Calculated properties

With GGA-PBE, we obtain for C substituting for N in CaN2 (space group I4/mmm) (6.25% C) a density of states within about 0.4 eV of the Fermi level of 0.455 states/eV per atom.
With optB88-vdW, we obtain for a neutral Y vacancy in CaCu5-type YCu5 (space group P6/mmm) (36-atom cell) a density of states within about 0.4 eV of the Fermi level of 0.497 states/eV per atom.
With GGA-PBEsol, we obtain for a neutral Sb vacancy (site 3 of 4) in Ga3Al2AsSb4 (space group Cm) (30-atom cell) (remark: doubtful) a density of states within about 0.4 eV of the Fermi level of 0.160 states/eV per atom.
With r²SCAN, we obtain for a neutral La vacancy in FeB-type LaSi (space group Pnma) (32-atom cell) (remark: doubtful: the average over energy may be far from the value at the Fermi level itself, and can even change the other way) a density of states within about 0.4 eV of the Fermi level of 0.750 states/eV per atom.
With r²SCAN, we obtain for V(Al)^× (next to 2 Cu and 5 Pt) in Pt3CuAl4 (space group R3) (32-atom cell) (remark: doubtful) a density of states within about 0.4 eV of the Fermi level of 0.154 states/eV per atom.
With LAK, we obtain for lautite (CuAsS) (space group Pnma) a density of states within about 0.4 eV of the Fermi level of 0.052 states/eV per atom.
With GGA-PBE, we obtain for PtIr3Ge2Si2 (space group Pm) a density of states within about 0.4 eV of the Fermi level of 0.284 states/eV per atom.
Calculations on VWO5 (space group Pmma) with GGA-PBEsol yield a density of states within about 0.4 eV of the Fermi level of 0.325 states/eV per atom.
With GGA-PBE, we obtain for a neutral C-on-Ge antisite in Si2CGe (space group R3m) (under +0.5% of biaxial strain in the (0001) plane (on the ordered crystal's own axes), 28-atom cell) a density of states within about 0.4 eV of the Fermi level of 0.172 states/eV per atom.
Calculations on Ni2Ge (space group Pnma) with GGA-PBE yield a density of states within about 0.4 eV of the Fermi level of 0.492 states/eV per atom.
With DFT-LDA, we obtain for MoAlB MAB phase a density of states within about 0.4 eV of the Fermi level of 0.233 states/eV per atom.
With GGA-PBEsol, we obtain for Ni(Fe)^× in FeCo4Ni3 (space group P-4m2) (32-atom cell) a density of states within about 0.4 eV of the Fermi level of 1.053 states/eV per atom, a spin polarisation near the Fermi level of -60.41 %, a net spin moment of the cell of 42.06 μB and a largest spin moment on one atom of 2.666 μB.